First-principles data

revPBE0 run on SnSiO4 (space group F-43m) finished: computed electronic band gap = 5.7 eV
HSE06 run on (001) tetragonal lithium lutetium fluoride surface, 10.5 Å slab finished: computed electronic band gap = 8.9 eV [expt.: bulk LiLuF4 (scheelite, I41/a): band gap = 11.0 eV]
PBEsol run on alpha-gallium oxide (space group No. 167) finished: computed electronic band gap = 2.7 eV [expt.: band gap = 5.1 eV (α, corundum)]
vdW-DF-C09 run on La2FeGaC (space group P4/mmm) finished: computed electronic band gap = 0.0 eV
HISS run on GdCuO2, (11-20) film, about 7 Å thick (on the ordered crystal's own axes), with La for the outermost Gd finished: computed electronic band gap = 3.5 eV
PBEsol run on (101) tetragonal Ag4Au5Pt surface (space group No. 123), 11.3 Å slab finished: computed electronic band gap = 0.0 eV
HSE06 run on (100) tetragonal Al2OY4 surface (space group No. 139), 6.8 Å slab finished: computed electronic band gap = 0.0 eV
HSE06 run on (110) tetragonal NbO4Ru surface (space group No. 109), 4.8 Å slab finished: computed electronic band gap = 2.0 eV
HSE03 run on nickel trifluoride, (11-20)-oriented film, ~10 Å thick finished: computed electronic band gap = 1.1 eV
rev-vdW-DF2 run on tetragonal Ge2PtTi2 (space group No. 127) finished: computed electronic band gap = 0.0 eV
HSE06 run on TiNbAu (space group P4/nmm) finished: computed electronic band gap = 0.0 eV
HSE06 run on orthorhombic Ag2Cu2EuGe4Sr (space group No. 21) finished: computed electronic band gap = 0.0 eV